DFT results

crystal	case	functional	remark	result
cubic BN (F-43m) with Ge at 3.12% of the N positions and a dopant density of 2.7 × 10²¹ /cm³	neutral impurities periodically arranged on sites of 3m symmetry, undoped crystal's r2SCAN cell dimensions, no spin-orbit interaction	r²SCAN	not checked against measurements; another form is close in energy, and other methods may prefer it	theoretical second-lowest minority-spin in-gap impurity band, mean energy above the VBM 2.99 eV; theoretical bottom of the second-lowest minority-spin impurity band in the gap above the valence band edge 2.70 eV; theoretical E_top of the second-lowest minority-spin gap impurity band, referenced to EV 3.27 eV; filling of the second-lowest minority-spin impurity band in the gap 0.0 %; germanium fraction of the 2nd-lowest minority-spin impurity band in the gap 36 %; projection of the second-lowest minority-spin in-gap impurity band onto the atoms adjacent to Ge 28 %
heavily Mn-doped 4H-SiC (P6_3mc) with 6.25% substitution on the C sublattice (3.0×10²¹ cm⁻³)	periodic dopant array (neutral), hexagonal site, first shell 4 Si, lattice not relaxed for doping (undoped r2SCAN), Cs point group at the site, without SOC	TASK on r2SCAN geometries	not checked against measurements; another form is close in energy, and other methods may prefer it	theoretical second-lowest minority-spin in-gap impurity band, mean energy above the VBM 0.94 eV; theoretical bottom of the second-lowest minority-spin impurity band in the gap above the valence band edge 0.63 eV; theoretical E_top of the second-lowest minority-spin gap impurity band, referenced to EV 1.46 eV; filling of the second-lowest minority-spin impurity band in the gap 100 %; manganese fraction of the 2nd-lowest minority-spin impurity band in the gap 57 %; projection of the second-lowest minority-spin in-gap impurity band onto the atoms adjacent to Mn 19 %